DFT results

Compound, Symmetry, Case, Theory, Result
AlMn₂As(100) slab, P2₁, 14.1 Å thick film, PBE, magnetization M 1.05 μB per atom
indium(III) telluride (In₂Te₃), Immm, -, PBE, cell parameter a 4.451 Å; unit-cell edge length b 6.298 Å; lattice constant c 22.43 Å